Computed values

At the ωB97M-V//r2SCAN+rVV10 level, the reaction AlCl3* → Al vacancy + AlCl3(g) at a top Al atom (originally bonded to 5 F) on α-AlF3 (11-20) surface (1.39 nm² cell) (remark: not checked against measurements; a state may be metastable) shows an energy cost of releasing the etch product from the surface into the gas phase of 2.75 eV.
At the r2SCAN+rVV10 level, the reaction Zn(CH3COO)* + F* → Zn vacancy + ZnF(CH3COO)(g) at a top Zn atom (originally bonded to 4 F and 1 O) on fluorinated wurtzite ZnO(10-10) with 11.9 F/nm² (1.34 nm² cell) (remark: not checked against measurements; the surface is metastable, as it has a lower form) shows an energy cost of releasing the etch product from the surface into the gas phase of 2.99 eV.
According to ωB97M-V//r2SCAN+rVV10, the reaction GaCl3* → Ga vacancy + GaCl3(g) at a top Ga atom (originally bonded to 5 F) on amorphous GaF3 (1.39 nm² cell) (remark: not checked against measurements; one site of one small amorphous model) has an energy cost of releasing the etch product from the surface into the gas phase of 2.25 eV.
According to RPBE//r2SCAN+rVV10, the reaction Zr(Me2amd)2* + 2 F* → Zr vacancy + ZrF2(Me2amd)2(g) (Me2amd = N,N'-dimethylacetamidinate) at a top Zr atom (originally bonded to already come out onto the surface, 6.4 Å from its site, and has 6 F) on F-covered monoclinic ZrO2(-111), 18.0 F atoms/nm² (in a rebuilt form of the surface, 1.33 nm² cell) (remark: not checked against measurements; includes a rearrangement of the surface; the surface has many rebuilt forms, and lower ones may exist; the surface is metastable, as it has a lower form) has an energy cost of releasing the etch product from the surface into the gas phase of 0.47 eV.
According to rev-vdW-DF2//r2SCAN+rVV10, the reaction Zr(py)* + 4 F* → ZrF4(py)(g) (py = pyridine) at the added Zr atom (originally bonded to 6 F) on β-ZrF4(100) with one added ZrF4 unit (1.54 nm² cell) (remark: not checked against measurements) has an energy cost of releasing the etch product from the surface into the gas phase of 1.98 eV.
According to RPBE//r2SCAN+rVV10, the reaction Hf(TMEDA)* + 4 F* → HfF4(TMEDA)(g) (TMEDA = tetramethylethylenediamine) at the added Hf atom (originally bonded to 6 F) on HfF4(100) with one added HfF4 unit (1.52 nm² cell) (remark: not checked against measurements) has an energy cost of releasing the etch product from the surface into the gas phase of -0.60 eV.
At the ωB97M-V//r2SCAN+rVV10 level, the reaction ZrH4* → Zr vacancy + ZrH4(g) at a top Zr atom (originally bonded to 6 F) on β-ZrF4(100) (1.54 nm² cell) (remark: not checked against measurements) shows an energy cost of releasing the etch product from the surface into the gas phase of 3.93 eV.
At the r2SCAN+rVV10 level, the reaction HfBr* + 3 F* → Hf vacancy + HfF3Br(g) at a top Hf atom (originally bonded to 5 F and 1 O) on a-HfO2 with an areal fluorine density of 6.7×10¹⁴ cm⁻² (1.19 nm² cell) (remark: not checked against measurements; one patch of a glass that a learned potential made; the surface is metastable, as it has a lower form) shows an energy cost of releasing the etch product from the surface into the gas phase of 4.33 eV.
At the RPBE//r2SCAN+rVV10 level, the reaction CoI* + Cl* → Co vacancy + CoClI(g) at a top Co atom (originally bonded to 5 Cl) on CoCl2 (10-14) (1.49 nm² cell) (remark: not checked against measurements) shows an energy cost of releasing the etch product from the surface into the gas phase of 0.75 eV.
According to ωB97M-V//r2SCAN+rVV10, the reaction In(tfac)3* + 3 H* (on O) → In vacancy holding 3 H + In(tfac)3(g) (tfac = trifluoroacetylacetonate) at a top In atom (originally bonded to 5 O) on bare bixbyite In2O3(111) (1.78 nm² cell) (remark: not checked against measurements; a state may be metastable; crowded by its periodic images) has an energy cost of releasing the etch product from the surface into the gas phase of 4.17 eV.
At the RPBE//r2SCAN+rVV10 level, the reaction GaCl3(NH3)2* + 3 H* (on O) → Ga vacancy holding 3 H + GaCl3(NH3)2(g) at a top Ga atom (originally bonded to 3 O) on clean (010) facet of β-Ga2O3 (1.37 nm² cell) (remark: not checked against measurements; a state may be metastable; the surface is metastable, as it has a lower form) shows an energy cost of releasing the etch product from the surface into the gas phase of 1.24 eV.
At the r2SCAN+rVV10 level, the reaction Al(Me2amd)* + 2 F* → Al vacancy + AlF2(Me2amd)(g) (Me2amd = N,N'-dimethylacetamidinate) at a top Al atom (originally bonded to 3 F and 3 O) on fluorinated α-Al2O3(0001) with 10.2 F/nm² (in a rebuilt form of the surface, 1.37 nm² cell) (remark: not checked against measurements; the starting site has a lower form; the surface has many rebuilt forms, and lower ones may exist) shows an energy cost of releasing the etch product from the surface into the gas phase of 5.46 eV.
At the r2SCAN+rVV10 level, the reaction Mg(CO)2* + 2 Cl* → Mg vacancy + MgCl2(CO)2(g) at a top Mg atom (originally bonded to 5 Cl) on MgCl2 (10-14) (1.56 nm² cell) (remark: not checked against measurements; a state may be metastable) shows an energy cost of releasing the etch product from the surface into the gas phase of 2.56 eV.
At the RPBE//r2SCAN+rVV10 level, the reaction CuBr(PMe3)* → CuBr(PMe3)(g) at the added Cu atom (originally bonded to 3 Cu) on Cu(111) with one atom added on the surface (1.37 nm² cell) (remark: not checked against measurements) shows an energy cost of releasing the etch product from the surface into the gas phase of 0.48 eV.
At the ωB97M-V//r2SCAN+rVV10 level, the reaction Ni(THF)* + 2 Cl* → Ni vacancy + NiCl2(THF)(g) at a top Ni atom (originally bonded to 5 Cl) on NiCl2 (10-14) (1.44 nm² cell) (remark: not checked against measurements) shows an energy cost of releasing the etch product from the surface into the gas phase of 3.53 eV.
According to ωB97M-V//r2SCAN+rVV10, the reaction ScCl2* + F* → Sc vacancy + ScFCl2(g) at a top Sc atom (originally bonded to 6 F) on ScF3(100) at its sixfold site (1.62 nm² cell) (remark: not checked against measurements; includes a rearrangement of the surface; the vacancy's form may be peculiar to r2SCAN+rVV10) has an energy cost of releasing the etch product from the surface into the gas phase of 4.82 eV.
At the RPBE//r2SCAN+rVV10 level, the reaction YH2* + F* → Y vacancy + YH2F(g) at a top Y atom (originally bonded to 8 F) on YF3 (010) (1.66 nm² cell) (remark: not checked against measurements) shows an energy cost of releasing the etch product from the surface into the gas phase of 4.16 eV.
According to rev-vdW-DF2//r2SCAN+rVV10, the reaction Cu(OCH3)2* → Cu vacancy + Cu(OCH3)2(g) at a top Cu atom (originally bonded to 4 Cl) on CuCl2 (001) (1.67 nm² cell) (remark: not checked against measurements; a lower magnetic state may exist; a state may be metastable; its electronic state is in doubt) has an energy cost of releasing the etch product from the surface into the gas phase of 3.29 eV.
At the rev-vdW-DF2//r2SCAN+rVV10 level, the reaction Hf* + 4 F* → Hf vacancy + HfF4(g) at a top Hf atom (originally bonded to 6 F) on amorphous-phase HfOF2 (1.39 nm² cell) (remark: not checked against measurements; one site of one small amorphous model) shows an energy cost of releasing the etch product from the surface into the gas phase of 2.25 eV.